First-principles data

Within PET-OMat-S (machine-learned potential), Ga2Al2NP3 (space group P3m1, No. 156) (remark: without LO-TO splitting) is found to have a highest phonon wavenumber at q = 0 (without LO–TO splitting) of 573 cm-1.

Within PBEsol+DMFT, ordered VMn2Ge0.5Si0.5 (space group P4/mmm, No. 123) (ordering with P4/mmm symmetry, 33% of pairs unlike) is found to have a largest long-lived d-shell local moment in the paramagnetic state of 0.371 μ_B, a max. instantaneous d moment of 1.927 μ_B and a quasiparticle mass enhancement 1/Z of 1.456.

Within MACE-MPA-0 (machine-learned potential), Mg6MnAs2 (space group P-62c) (remark: not the ground state) is found to have an E_form of -0.13 eV per atom.

ZrPt2Se6 (space group C2/m) (+1.2% biaxial strain in the (001) plane) was studied in r²SCAN, where its calculated minimum direct band gap equals 0.879 eV.

CuBC4N4 (space group P-43m, No. 215) (biaxially strained by -1% in the (110) plane) was studied in TM, where its total energy per atom referenced to zero strain equals 0.454 meV/atom and its average in-plane stress (σxx + σyy)/2 (tensile > 0) equals -0.324 GPa.

Within LDA, MgCu2TiS4 (space group I-4) (remark: doubtful) is found to have a mh* (harmonic average over directions) of 1.086 m0.

YPtP (space group P-6m2, No. 187) was studied in PBEsol, where its E_form equals -1.42 eV per atom.

LaAlF6 (space group Fm-3m) (+1% uniaxial strain along [110]) was studied in DD-RSH-CAM, where its calculated minimum direct band gap equals 14.09 eV.

W3C2 (space group Cmcm, No. 63) was studied in SevenNet-0 (machine-learned potential), where its V/N equals 11.5 Å^3/atom.

V2Ru (space group P-3m1, No. 164) was studied in HSE06 (remark: without LO-TO splitting), where its highest phonon wavenumber at q = 0 (without LO–TO splitting) equals 308 cm-1.

Within optB88-vdW, Fe3CoNi12 (space group P4/mmm, No. 123) is found to have a magnetic moment of 1.08 Bohr magnetons per atom.

Within rev-vdW-DF2, GeIn4STe6 (space group P-3m1, No. 164) is found to have a density of states N(E) averaged over approximately EF ± 0.4 eV of 0.380 states/eV per atom.

ordered In0.875Ga0.125P0.625Sb0.375 (space group R3m, No. 160) (biaxially strained by +1.5% in the (0001) plane) was studied in HSEsol, where its V/N equals 28.0 Å^3/atom.

Zr2Si (space group Pnma, No. 62) was studied in PBEsol, where its density of states N(E) averaged over approximately EF ± 0.4 eV equals 0.999 states/eV per atom and its total-energy difference E − E_P4/nmm equals 6.02 meV/atom.

MgPb3S2SeTe (space group I4mm, No. 107) (+0.8% uniaxial strain parallel to [110]) was studied in CHGNet 0.3.0 (machine-learned potential), where its total energy per atom referenced to zero strain equals 0.096 meV/atom and its stress along the uniaxial loading direction (positive for tension) equals 0.129 GPa.

Within MACE-MPA-0 (machine-learned potential), NiAl7 (space group I4/mmm, No. 139) is found to have a VRH shear modulus G of 26.08 GPa, a Young's modulus (Voigt–Reuss–Hill average) of 71.88 GPa, a single-crystal elastic constant C11 of 144.9 GPa, a single-crystal elastic constant C12 of 74.69 GPa, a single-crystal elastic constant C13 of 75.89 GPa and a single-crystal elastic constant C33 of 142.9 GPa.

Within RPA@r²SCAN, SrPdAs (space group P-6m2, No. 187) is found to have an E_form of -1.02 eV per atom.

BeCN2 (space group I-42d, No. 122) was studied in r²SCAN, where its mh* (harmonic average over directions) equals 1.759 m0.

Within PBEsol, Ag6BiSbO8 (space group R3, No. 146) is found to have a V/N of 14.3 Å^3/atom.

SrMgLi2Ga2 (space group P-3m1, No. 164) was studied in HSE06 (remark: doubtful: it includes the strain energy of another functional's geometry), where its E_form equals -0.26 eV per atom.

YCo5 (space group P6/mmm) (+0.5% uniaxial strain along [11-20]) was studied in PBEsol, where its magnetic moment equals 1.18 Bohr magnetons per atom. Measurements on unstrained YCo5 (P6/mmm) find a saturation moment per atom of 1.32 μB (0 K).

Pd2PtSn4 (space group C2/m, No. 12) was studied in MACE-MPA-0 (machine-learned potential), where its B0 equals 76 GPa.

ε-FeSi (space group P213) was studied in mBJ, where its threshold energy for strong absorption (10 per micrometer) equals 0.990 eV, its spectral reflectance at 589 nm equals 51.05 %, its index of refraction at 589 nm equals 4.695, its extinction coefficient k at 589 nm equals 2.436, its index of refraction at 193 nm equals 2.800 and its extinction coefficient k at 193 nm equals 2.332.

Sn3Pb3STe5 (space group Cm) was studied in HSE06, where its calculated energy band gap equals 0.61 eV.

CeSc2In3 (space group P4/mmm) was studied in PBEsol+U, where its density of states N(E) averaged over approximately EF ± 0.2 eV equals 1.634 states/eV per atom.

NdSb2O4Cl (space group P4/mmm, No. 123) was studied in PBEsol, where its E_form equals -2.07 eV per atom.

ZrSPo (space group Pnma) was studied in r²SCAN+D3(BJ), where its unit-cell parameter a equals 6.628 Å, its b equals 3.859 Å, its length of lattice vector c equals 13.30 Å, its theoretical density equals 6.485 g/cm³, its average distance from each atom to its closest neighbor equals 2.698 Å and its shortest Zr–neighbor distance in the first coordination shell equals 2.539 Å.

Hf3Br2Cl4 (space group P3m1, No. 156) (under biaxial strain of -2.25% in the (0001) plane, other dimensions fixed) was studied in rev-vdW-DF2, where its mh* (harmonic average over directions) equals 0.538 m0 and its average in-plane stress (σxx + σyy)/2 (tensile > 0) equals -4.310 GPa.

Within MACE-MPA-0 (machine-learned potential), GaScO3 (space group R3m, No. 160) (remark: without LO-TO splitting) is found to have a highest phonon wavenumber at q = 0 (without LO–TO splitting) of 660 cm-1.

Zn4NiCuGa2 (space group P4/mmm, No. 123) was studied in HISS, where its calculated energy band gap equals 0.00 eV.

BaSrCaFeO6 (space group P4_2/mmc, No. 131) was studied in r²SCAN, where its density of states N(E) averaged over approximately EF ± 0.4 eV equals 0.361 states/eV per atom, its spin polarisation in the vicinity of the Fermi level equals -87.37 %, its largest atomic spin magnetic moment equals 2.399 μ_B and its total-energy difference E − E(ordered F-43m) equals -2.027 meV/atom.

Within OFR2, Ga4Al3P2As5 (space group Imm2, No. 44) (remark: doubtful: it includes the strain energy of another functional's geometry) is found to have an E_form of -0.47 eV per atom.